First-principles data

| compound | space group | case | functional | remark | result | measured |
|---|---|---|---|---|---|---|
| ordered CdS₀.₁₂₅Se₀.₈₇₅ | #156 | - | PBE0 | - | theoretical band gap 2.2 eV | - |
| cadmium polonide (CdPo) | #216 | - | PET-MAD-S 1.6 (machine-learned potential) | without LO-TO splitting | top optical phonon 124 cm-1 | - |
| Mn₈Co₁₀NiPd | #139 | pressurized to 7.5 GPa | PBEsol | - | density of states within about 0.4 eV of the Fermi level 1.129 states/eV per atom; spin polarisation near the Fermi level 26.79 %; largest spin moment on one atom 2.627 μB | - |
| PbSn4O9 | C2 | - | WC | - | energy of formation -1.5 eV/atom | - |
| zinc blende magnesium selenide | - | ε_biax = +3% in the (001) plane, all other strains zero | r2SCAN | - | median energy of the optical transitions 6.613 eV; energy relative to the unstrained cell 14.76 meV/atom; mean in-plane stress, positive in tension 2.871 GPa | - |
| ScCr₄C₄ | #87 | - | PBEsol | - | density 5.596 g/cm³; mean distance to the nearest neighbour 1.943 Å; lattice constant a 7.697 Å; lattice constant c 3.015 Å; mean distance from the Sc site to its 8 nearest neighbours 2.464 Å | - |
| Ca₂MnS₃ | #164 | - | PBEsol+DMFT | not the ground state | largest lasting moment of a d shell in the paramagnet 4.788 μB; largest instantaneous moment of a d shell 4.810 μB | - |
| Rh2ZnCoBi8 | I4/mmm | - | HSE06 | - | density of states within about 0.4 eV of the Fermi level 0.351 states/eV per atom | - |
| HfSnS₂Te₂ | #164 | +2% (0001) biaxial strain | HSE06+D3(BJ) | - | theoretical band gap 0.0 eV | - |
| Y4CNS2 | P2/m | - | r2SCAN | - | shortest distance from N to its first shell of neighbours 2.501 Å; longest distance from N to its first shell of neighbours 2.507 Å | - |
| C4GeSi7 | P3m1 | - | LDA | - | density of states within about 0.4 eV of the Fermi level 0.189 states/eV per atom | - |
| Fe₄CoAl₅ | #123 | - | N12 | - | energy of formation -0.5 eV/atom | - |
| PdNi₆ | #166 | at the lattice parameters of FeNi₆ | r2SCAN | - | density of states within about 0.2 eV of the Fermi level 1.225 states/eV per atom; spin polarisation near the Fermi level -76.00 %; largest spin moment on one atom 0.779 μB | - |
| wurtzite indium antimonide | #186 | shear strain of +3.38% between the [112̄0] and [0001] directions | HSE06 | - | theoretical smallest direct gap 0.302 eV | unstrained InSb (F-43m): band gap 0.17 eV (298 K) |
| LuGaO₃ | #74 | - | PBEsol | - | lowest optical phonon at the zone centre (negative if imaginary) -106.4 cm⁻¹; mean electronic relative permittivity 4.584; long-wavelength refractive index (mean over directions) 2.141 | - |
| W₄IrPt₃ | #42 | - | PET-OMat-S (machine-learned potential) | - | energy of formation -0.3 eV/atom | - |